DFT results

formula & symmetry & functional & remark & result \\
\hline
Al2CS & I-42d, no. 122 & DFT (PBEsol) & doubtful & hole effective mass (harmonic mean over directions) 0.488 m₀ \\
LiTiRuBi & F-43m & DFT (LDA) & - & hole effective mass (harmonic mean over directions) 0.748 m₀ \\
Cl4Cu2Zn & P-42m, no. 111 & hybrid DFT (HSE06) & - & hole effective mass (harmonic mean over directions) 1.793 m₀ \\
CaIn2Se4 & I422 & DFT (r2SCAN) & - & hole effective mass (harmonic mean over directions) 0.643 m₀ \\
MgZn3W4O16 & P2 & DFT (LDA) & doubtful & hole effective mass (harmonic mean over directions) 2.641 m₀ \\
O8Se2SnTl2 & R-3m, no. 166 & DFT (PBEsol) & doubtful: two programs disagree under PBEsol & hole effective mass (harmonic mean over directions) 2.371 m₀ \\
Lu5O12TlW & P1, no. 1 & DFT (LDA) & doubtful & hole effective mass (harmonic mean over directions) 1.527 m₀ \\
ClLiO2 & C2/c, no. 15 & DFT (r2SCAN) & - & hole effective mass (harmonic mean over directions) 2.866 m₀; modulus of rigidity (Hill average) 16.02 GPa; E_Hill 41.67 GPa; ν_H 0.301; longitudinal sound speed in the polycrystalline material 4.694 km s⁻¹ \\
CaO6Sb2Ti & R3, no. 146 & rev-vdW-DF2+U & doubtful & hole effective mass (harmonic mean over directions) 5.949 m₀ \\
PbSSe3Zn3 & Cm, no. 8 & TASK & - & hole effective mass (harmonic mean over directions) 0.697 m₀ \\
MgGe2S2Se & I4/mmm & DFT (PBEsol) & - & hole effective mass (harmonic mean over directions) 0.086 m₀; median optical transition energy 2.180 eV \\
CdClI2 & C2, no. 5 & DFT (PBEsol) & doubtful & hole effective mass (harmonic mean over directions) 0.821 m₀ \\
Ag2CdGeSe2S2 & P1 & DFT (r2SCAN) & - & hole effective mass (harmonic mean over directions) 0.418 m₀ \\
Mg3CdTeS3 & R3m & DFT (LDA) & - & hole effective mass (harmonic mean over directions) 0.548 m₀; energy of mixing ΔE_mix (reference states: Mg3CdTe4 and Mg3CdS4, both in space group P-43m) 38.38 meV per atom \\
HgIn2SeTe3 & Cm, no. 8 & AM05 & - & hole effective mass (harmonic mean over directions) 0.468 m₀; energy of mixing ΔE_mix (reference states: HgIn2Se4 and HgIn2Te4, both in space group P-42m) 5.028 meV per atom \\
HgMgSe5Zn3 & R3m, no. 160 & DFT (PBEsol) & - & hole effective mass (harmonic mean over directions) 0.175 m₀; modulus of rigidity (Hill average) 21.08 GPa; E_Hill 56.31 GPa; c11 89.00 GPa; c12 40.97 GPa \\
Ba4IPTe2 & I4/mmm, no. 139 & DFT (r2SCAN) & - & hole effective mass (harmonic mean over directions) 0.641 m₀ \\
LaO4Sb & Cmmm, no. 65 & mBJ & - & hole effective mass (harmonic mean over directions) 1.248 m₀ \\
CdPb6Te7 & I4/mmm, no. 139 & DFT (PBEsol) & - & hole effective mass (harmonic mean over directions) 0.185 m₀ \\
Na2AlGaS4 & I-42m & DFT (PBEsol) & doubtful & hole effective mass (harmonic mean over directions) 0.752 m₀ \\
InAl3As2SbP & Pm & DFT (PBEsol) & - & hole effective mass (harmonic mean over directions) 0.173 m₀; modulus of rigidity (Hill average) 33.50 GPa; E_Hill 85.62 GPa; ν_H 0.278; empirically predicted hardness H_V 5.058 GPa \\
GaHg2NaS4 & I-42m, no. 121 & MS1 & - & hole effective mass (harmonic mean over directions) 0.398 m₀ \\
AgCo2CuO4 & P-6m2, no. 187 & optB88-vdW & - & hole effective mass (harmonic mean over directions) 4.667 m₀ \\
H2AlCoO4 & Cm & r²SCAN+rVV10 & doubtful: two programs disagree under rVV10 & hole effective mass (harmonic mean over directions) 3.220 m₀ \\